When interstitial F in B-Nb2O5 (C2/c) is calculated with HSE06 (remark: the guest may have taken a host atom's site), the r_min(F–Nb), charge state q = +4 is 2.02 Å, the r_min(F–Nb), charge state q = +2 is 2.03 Å and the r_min(F–Nb), charge state q = +1 is 2.01 Å.